Computed values

Task: estimate the HSE06 result for Cd4Hg2Se5Te (Cm).
Answer: calculated band gap 0.74 eV

Task: estimate the HSE06 result for a HgZn4Se2Te3(11-20) slab (#160) (6.3 Å film).
Answer: calculated band gap 2.30 eV